| formula | symmetry | system | method | remark | result |
|---|---|---|---|---|---|
| Br-adsorbed Si(111) (θ = 10.4 Br/nm², clean starting surface: 2×2 with adatoms and rest atoms) | - | removal of one surface atom as SiBr2(g), 1.53 nm² cell | HSE06//r2SCAN+rVV10 | not checked against measurements; a rebuilt layer, which a real surface needn't reach; an upper bound | removal energy (at the easiest site found, with any ligands taken from the surface) 1.33 eV |
| beta-Ga2O3 | C2/m | Be on Ga's site, on the Ga site with 4 O neighbours at a mean 1.84 Å, net spin 1 μB at charge 0 and 0 μB at charge -1 | r²SCAN | from an extrapolated curve; such barriers missed their lab check, and real ones can be far lower | Marcus capture barrier (electron capture at charge 0) 0.75 eV |
| antipolar orthorhombic (Pbca) ZrO2 | - | clamped to the polar phase's (011) plane at +3% biaxial strain, in its own lowest orientation | r2SCAN+rVV10 | - | effective coordination number of Zr 6.8; mean bond length of Zr 2.172 Å; effective coordination number of O 3.4; mean bond length of O 2.170 Å |
| the gas-phase ligand exchange MoH2Cl3 + BH3 → MoH3Cl2 + BH2Cl | - | - | collision-limit rate theory on CCSD(T)//ωB97X-D3(BJ) | not checked against measurements; no saddle was found, and the real rate may be far lower; the pair may lose H2 instead | log10 of an upper bound on the rate constant in cm³ molecule⁻¹ s⁻¹ (100 °C, high-pressure limit) -9.8; log10 of an upper bound on the rate constant in cm³ molecule⁻¹ s⁻¹ (200 °C, high-pressure limit) -9.7; log10 of an upper bound on the rate constant in cm³ molecule⁻¹ s⁻¹ (300 °C, high-pressure limit) -9.6; log10 of an upper bound on the rate constant in cm³ molecule⁻¹ s⁻¹ (400 °C, high-pressure limit) -9.5 |
| amorphous In-Ga-Zn-O (In:Ga:Zn = 2:1:3) | - | In atom (bonded to 6 O; 2.66 Å from the defect) at interstitial H (charge +1; as a hydroxyl; nearest metals Zn at 2.4 Å, Zn at 2.4 Å, In at 2.5 Å, In at 2.6 Å and In at 2.7 Å) | HSE06 on r2SCAN geometries | such values missed their lab check, which had only other elements; a learned potential made the glass | quadrupole coupling C_Q of ¹¹⁵In -158 MHz |
| 4H-carborundum | - | N-O pair (NC–OC), on the hexagonal site of C and the quasi-cubic site of C, net spin 1 μB at charge 0 and 0 μB at charge -1, in a metastable form at charge -1 | DD-r2SCAN | one charge is never the lowest (negative U) | mass-weighted displacement ΔQ between the charge states (0/-1) 2.66 amu^½ Å; largest displacement of an atom between the charge states (0/-1) 0.29 Å |
| clean Ni(111) surface | - | O atom (in C5MoO5; bonded to C and Mo) of reacted Mo(CO)6 (split into C5MoO5 (on Ni) and CO (on Ni)), coverage 1.20 per nm² | PBEsol ΔSCF on r2SCAN+rVV10 geometries | its lab check passed, but had no case like this; other products may be lower | core-level O 1s binding energy (from the Fermi level, calibrated to one measured line) 531.19 eV |
| TiSi2 (titanium disilicide) | No. 70 | Mo randomly substituted for Ti, 6.2 per 100 lattice sites, or 19% of the Ti sites, atoms at rest, averaged over directions | r2SCAN + Kubo-Greenwood on PBEsol geometries | the extrapolation to zero broadening is over 20% unsure | residual resistivity 50.4 μΩ cm; residual resistivity per defect concentration 8.1 μΩ cm per % of sites |
| initially adsorbate-free Mo(100) slab with F added at an areal density of 5.1 nm⁻² | - | recoil ejection of MoF from the surface, kick along the outward normal to the group MoF as a whole with ligands that it shared with its neighbours, which has 9 Mo-Mo and 1 F-Mo bonds to the surface and whose Mo lies 1.48 Å below the highest atom, 0.79 nm² cell at 0 K | r2SCAN+rVV10 on r2SCAN geometries | the same calculation in r2SCAN missed its lab check on differences between elements' cohesive energies; r2SCAN probably overstates the slab's magnetism | frozen-atom removal energy (to take neutral MoF far away with every atom frozen) 7.54 eV |
| bare Ir(111) | - | ordered monolayer of the alkyne C10H18 (R-C≡CH → RCC* + ½ H2, R = octyl), 3.93 molecules per nm², 1 per cell | rev-vdW-DF2 | this kind of calculation missed its lab check; such changes were mostly too negative | change in work function on coating -1.88 eV |
| Al2O3 on GaN(0001) | - | Ga vacancy (charge +2; spin moment 1 μB; 3.4 Å into the GaN from the interface at the Ga face (0001) of GaN; nearest its centre are N at 0.7 Å, N at 1.7 Å and N at 1.8 Å) in a stack | PBEsol on HSE06 geometries | atoms' shifts narrowly missed their lab check; one small model of the interface; the glass has partly ordered; includes a wider rearrangement of the stack; atoms move off their sites | initial-state N 1s binding-energy shift caused by the defect (one atom 0.7 Å from the defect's centre) 2.18 eV; initial-state N 1s binding-energy shift caused by the defect (one atom 1.7 Å from the defect's centre) 1.59 eV; initial-state N 1s binding-energy shift caused by the defect (one atom 1.8 Å from the defect's centre) 1.59 eV; initial-state N 1s binding-energy shift caused by the defect (one atom 2.0 Å from the defect's centre) -1.02 eV; initial-state O 1s binding-energy shift caused by the defect (one atom 2.9 Å from the defect's centre) 1.79 eV; initial-state Ga 2p binding-energy shift caused by the defect (one atom 3.0 Å from the defect's centre, the lower in value of 2 sorts there) -0.19 eV |
| β-Si3N4 | P63/m | Hf on Si's site next to interstitial O, net spin 0 μB at charge 0 and 1 μB at charge -1 | HSE | a lower electronic state was found; one charge is never the lowest (negative U); the carrier changes its orbital on the way; one vibration describes it poorly; such barriers missed their lab check, and real ones can be far lower | Marcus capture barrier (electron capture at charge 0) 0.01 eV; classical capture barrier from the configuration-coordinate curves (hole capture at charge -1) 0.00 eV; Marcus capture barrier (hole capture at charge -1) 0.00 eV |
| gas-phase protolysis Si(CH3)2(N(CH3)2)(NH2) + NH3 → Si(CH3)(N(CH3)2)(NH2)2 + CH4 | - | - | transition-state theory with Eckart tunneling on CCSD(T)//ωB97X-D3(BJ) | the same calculation in ωB97M-V missed its lab check on rates | log10 of the rate constant in cm³ molecule⁻¹ s⁻¹ (100 °C, high-pressure limit) -42.7; log10 of the rate constant in cm³ molecule⁻¹ s⁻¹ (200 °C, high-pressure limit) -36.7; log10 of the rate constant in cm³ molecule⁻¹ s⁻¹ (300 °C, high-pressure limit) -32.8; log10 of the rate constant in cm³ molecule⁻¹ s⁻¹ (400 °C, high-pressure limit) -30.0 |
| α-quartz SiO2(10-10) surface with 7.6 vicinal Si-OH groups per nm² | - | etch step (*O)2SiF2 + HF(g) + HF(g) → (*O)SiF3 + *OH + HF(g) (HF breaking the Si-O back bond, with a second HF as the proton's relay; once the site has reacted with 1 HF), 1.31 nm² cell | RPBE//r2SCAN+rVV10 | not checked against measurements | co-adsorption energy of both molecules before reaction (negative if bound) -0.84 eV; reaction energy (from the separated reactants to the separated products) 0.30 eV; reaction energy (from the separated reactants to the separated products, at the best site found) -0.35 eV; reaction energy (from the separated reactants to the adsorbed products, before desorption) 0.40 eV |
| alpha-Al2O3 | R-3c | C on O's site next to Hf on Al's site, charge -1, atom: Al with 1 C at 1.85 Å and 5 O at 1.88 to 2.07 Å, 1.9 Å from the defect | r²SCAN | - | Bader charge of Al (ground state) 2.46 e; change in the Bader charge of Al (from the perfect crystal) -0.05 e |
| solid MnSn(C12H26N2)(C5H5)(CO)2 (C12H26N2 has SMILES CC([N-]C(C)(C)C)C(C)[N-]C(C)(C)C) | - | molecular crystal, space group P21/c, 4 formula units per primitive cell, an ordered model of a disordered crystal | rev-vdW-DF2 | - | density 1.611 g/cm³; lattice constant along the unique axis 17.808 Å |